Computed values

## CH₃CHCHC(a) → CH₂CHCHC(a) + H(a) on the Ru(10-11) facet
rev-vdW-DF2 results
transition-state C–H bond length for the bond being broken: 1.48 angstrom
magnitude of the TS imaginary frequency with the slab atoms held fixed: 826 cm⁻¹
Q_ads^TS (Bader, net): -0.73 e
ΔE_ZPE‡ for the forward reaction: -0.15 eV

## Langmuir–Hinshelwood step cyclo[C(CH₂CH₃)(O)CCHCHCHCH](a) + O(a) → cyclo[C(CH₂CH₃)(O)CCCHCHCH](a) + OH(a) over Mo(321)
rev-vdW-DF2 results
transition-state C–H bond length for the bond being broken: 1.50 angstrom
forming H-O bond distance at the TS: 1.29 angstrom
magnitude of the TS imaginary frequency with the slab atoms held fixed: 1514 cm⁻¹
Q_ads^TS (Bader, net): -3.00 e
ΔE_ZPE‡ for the forward reaction: -0.19 eV

## CH₃CH* + O* → CH₂CH* + OH* step on the (111) surface of Rh
rev-vdW-DF2 results
transition-state C–H bond length for the bond being broken: 1.44 angstrom
forming H-O bond distance at the TS: 1.41 angstrom
magnitude of the TS imaginary frequency with the slab atoms held fixed: 1472 cm⁻¹
Q_ads^TS (Bader, net): -0.76 e
ΔE_ZPE‡ for the forward reaction: -0.13 eV